First-principles data

## Co$_6$IrCu$_2$Ru$_6$ (Cm, No. 8)
DFT (r2SCAN) results
remark: not the ground state
cell parameter a: 4.552 Å
lattice parameter b: 7.884 Å
c-axis lattice parameter: 10.68 Å
mass density: 11.20 g/cm3
average nearest-neighbor distance: 2.568 Å
angle β between the conventional lattice vectors a and c: 98.18 °

## NiPdSi2 (Pmc21)
DFT (r2SCAN) results
mass density: 6.890 g/cm3
average nearest-neighbor distance: 2.328 Å
cell parameter a: 3.376 Å
lattice parameter b: 5.887 Å
c-axis lattice parameter: 5.366 Å
mean Ni-site bond distance (CN = 10): 2.525 Å

## MgNaSb (P4/nmm, No. 129), ε_[110] = +1%, uniaxial
DFT (PBEsol) results
average strain perpendicular to the loading direction: -0.303 %

## Y3ScAl4O12 (Pm)
r²SCANh results
calculated E$_g$: 6.25 eV